According to r²SCAN shifted to the HSE06 gap, CsClF6 (R-3m) has a long-wavelength refractive index of 1.73, an optical dielectric constant of 2.99, an index of refraction at 589 nm of 1.79, a birefringence in the long-wavelength limit of 0.002, a birefringence at a wavelength of 589 nm of 0.002 and an Abbe number of 17.